Calculated properties

| Formula | System | Theory | Remark | Result |
|---|---|---|---|---|
| amorphous In-Zn oxide (In:Zn = 1:5) | O atom (bonded to 2 In and 2 Zn; 3.45 Å from the defect) at an O vacancy with one H 2.2 Å away (charge -1; as H on metal; the missing O was bonded to 4 Zn; the metals nearest to the vacant site are Zn at 1.6 Å, Zn at 1.6 Å, Zn at 1.9 Å, Zn at 2.3 Å and Zn at 3.4 Å) | DFT-r2SCAN | not checked against measurements; a learned potential made the glass; it may ionize in a larger cell; metals trap two of the electrons, and in HSE06 such forms are almost never as stable as charge +1; without the cell's charged background, about 0.2 eV higher per unit of positive charge; with the core hole its sign may differ | initial-state chemical shift of the O 1s binding energy from its mean in the defect-free film 0.02 eV; ΔE_B(O 1s, initial state) with respect to the same site in the defect-free cell -0.15 eV |
| amorphous multicomponent oxide with In, Ga and Zn cations in a mole ratio of 3:2:1 | O atom (neighbours Ga at 1.91 Å (which has 4 O), Zn at 2.02 Å (4 O), In at 2.16 Å (6 O), In at 2.37 Å (6 O)), pristine structure from quench run 7 | DFT-r2SCAN | not checked against measurements; a learned potential made the glass | initial-state chemical shift of the O 1s binding energy from its mean in the defect-free film 0.53 eV |
| amorphous Ga-Zn oxide (Ga:Zn = 5:1) | O atom (bonded to 2 Ga and 2 Zn; 3.20 Å from the defect) at interstitial H (charge +1; as a hydroxyl; nearest metals Ga at 2.3 Å, Zn at 2.4 Å, Zn at 2.8 Å, Ga at 3.0 Å and Ga at 3.3 Å) | DFT-r2SCAN | not checked against measurements; a learned potential made the glass; without the cell's charged background, about 0.2 eV higher per unit of positive charge; with the core hole its sign may differ | initial-state chemical shift of the O 1s binding energy from its mean in the defect-free film 0.38 eV; ΔE_B(O 1s, initial state) with respect to the same site in the defect-free cell 0.50 eV |
| amorphous In-Ga-Zn oxide (In:Ga:Zn = 2:3:1) | O atom (bonded to 2 In, 1 Ga and 1 Zn; 3.32 Å from the defect) at interstitial H (charge -1; as a hydroxyl; nearest metals In at 2.3 Å, Ga at 2.5 Å, Ga at 2.6 Å, Ga at 2.7 Å and Zn at 3.0 Å) | DFT-r2SCAN | not checked against measurements; a learned potential made the glass; metals trap two of the electrons, and in HSE06 such forms are almost never as stable as charge +1; includes a lasting rearrangement of the glass; without the cell's charged background, about 0.2 eV higher per unit of positive charge; with the core hole its sign may differ | initial-state chemical shift of the O 1s binding energy from its mean in the defect-free film 0.16 eV; ΔE_B(O 1s, initial state) with respect to the same site in the defect-free cell -0.07 eV |
| amorphous Ga-Zn-O with Ga:Zn = 1:1 | O atom (neighbours Ga at 1.84 Å (which has 3 O), Ga at 1.87 Å (4 O), Zn at 2.09 Å (4 O); 2.07 Å from the defect) at an O vacancy holding one H (charge +1; as H on metal; the missing O was bonded to 2 Ga and 1 Zn; nearest metals Ga at 1.5 Å, Ga at 2.1 Å, Zn at 2.3 Å, Ga at 3.3 Å and Ga at 3.4 Å) | DFT-r2SCAN | not checked against measurements; a learned potential made the glass; without the cell's charged background, about 0.2 eV higher per unit of positive charge; with the core hole its sign may differ | initial-state chemical shift of the O 1s binding energy from its mean in the defect-free film 0.17 eV; ΔE_B(O 1s, initial state) with respect to the same site in the defect-free cell 0.70 eV |
| amorphous In-Zn oxide (In:Zn = 5:1) | O atom (neighbours In at 2.13 Å (which has 5 O), In at 2.21 Å (5 O), In at 2.22 Å (6 O), In at 2.23 Å (6 O)), defect-free, quenched sample 7 | DFT-r2SCAN | not checked against measurements; a learned potential made the glass | initial-state chemical shift of the O 1s binding energy from its mean in the defect-free film 0.03 eV |
| amorphous In-Zn-O with In:Zn = 1:1 | O atom (bonded to 1 In and 3 Zn; 2.99 Å from the defect) at an O vacancy holding one H (charge +1; as H on metal; the missing O was bonded to 1 In and 2 Zn; nearest metals Zn at 1.7 Å, Zn at 1.9 Å, In at 2.2 Å, Zn at 3.3 Å and Zn at 3.5 Å) | DFT-r2SCAN | not checked against measurements; a learned potential made the glass; without the cell's charged background, about 0.2 eV higher per unit of positive charge; with the core hole its sign may differ | initial-state chemical shift of the O 1s binding energy from its mean in the defect-free film 0.03 eV; ΔE_B(O 1s, initial state) with respect to the same site in the defect-free cell 0.22 eV |
| amorphous multicomponent oxide with In, Ga and Zn cations in a mole ratio of 3:1:1 | O atom (bonded to 2 In and 2 Zn; 2.74 Å from the defect) at an O vacancy with one H 3.4 Å away (charge -1; as H on metal; the missing O was bonded to 2 In, 1 Ga and 1 Zn; the metals nearest to the vacant site are In at 1.9 Å, In at 1.9 Å, In at 2.5 Å, Zn at 2.5 Å and Ga at 3.3 Å) | DFT-r2SCAN | not checked against measurements; a learned potential made the glass; metals trap two of the electrons, and in HSE06 such forms are almost never as stable as charge +1; without the cell's charged background, about 0.2 eV higher per unit of positive charge; with the core hole its sign may differ | initial-state chemical shift of the O 1s binding energy from its mean in the defect-free film 0.18 eV; ΔE_B(O 1s, initial state) with respect to the same site in the defect-free cell 0.11 eV |
| amorphous multicomponent oxide with In, Ga and Zn cations in a mole ratio of 1:4:1 | O atom (bonded to 3 Ga; 3.16 Å from the defect) at an O vacancy holding two H (charge +2; as one H on metal and a hydroxyl; the missing O was bonded to 1 In, 1 Ga and 1 Zn; nearest metals Ga at 2.0 Å, In at 2.2 Å, Zn at 2.2 Å, Ga at 3.2 Å and Ga at 3.8 Å) | DFT-r2SCAN | not checked against measurements; a learned potential made the glass; without the cell's charged background, about 0.2 eV higher per unit of positive charge; with the core hole its sign may differ | initial-state chemical shift of the O 1s binding energy from its mean in the defect-free film 0.07 eV; ΔE_B(O 1s, initial state) with respect to the same site in the defect-free cell 0.08 eV |
| amorphous multicomponent oxide with In, Ga and Zn cations in a mole ratio of 2:1:2 | O atom (bonded to 1 In, 1 Ga and 1 Zn; 3.71 Å from the defect) at interstitial H (charge -1; as a hydroxyl; nearest metals Zn at 2.3 Å, Zn at 2.4 Å, In at 2.4 Å, Zn at 2.5 Å and Ga at 3.3 Å) | DFT-r2SCAN | not checked against measurements; a learned potential made the glass; it may ionize in a larger cell; metals trap two of the electrons, and in HSE06 such forms are almost never as stable as charge +1; without the cell's charged background, about 0.2 eV higher per unit of positive charge; with the core hole its sign may differ | initial-state chemical shift of the O 1s binding energy from its mean in the defect-free film -0.41 eV; ΔE_B(O 1s, initial state) with respect to the same site in the defect-free cell -0.15 eV |
| amorphous multicomponent oxide with In, Ga and Zn cations in a mole ratio of 2:1:3 | O atom (neighbours Ga at 1.89 Å (which has 4 O), In at 2.16 Å (4 O), In at 2.19 Å (5 O), In at 2.44 Å (5 O); 2.53 Å from the defect) at an O vacancy holding one H (charge +1; as H on metal; the missing O was bonded to 3 In; nearest metals In at 2.1 Å, In at 2.2 Å, In at 2.6 Å, Ga at 2.7 Å and Ga at 3.2 Å) | DFT-r2SCAN | not checked against measurements; a learned potential made the glass; without the cell's charged background, about 0.2 eV higher per unit of positive charge; with the core hole its sign may differ | initial-state chemical shift of the O 1s binding energy from its mean in the defect-free film 0.41 eV; ΔE_B(O 1s, initial state) with respect to the same site in the defect-free cell 0.45 eV |
| amorphous In-Ga-O with In:Ga = 1:2 | O atom (bonded to 1 In and 2 Ga; 3.39 Å from the defect) at an O vacancy holding one H (charge +1; as H on metal; the missing O was bonded to 1 In and 3 Ga; nearest metals Ga at 1.9 Å, Ga at 1.9 Å, Ga at 2.4 Å, In at 2.7 Å and Ga at 3.2 Å) | DFT-r2SCAN | not checked against measurements; a learned potential made the glass; without the cell's charged background, about 0.2 eV higher per unit of positive charge; with the core hole its sign may differ | initial-state chemical shift of the O 1s binding energy from its mean in the defect-free film 0.29 eV; ΔE_B(O 1s, initial state) with respect to the same site in the defect-free cell 0.20 eV |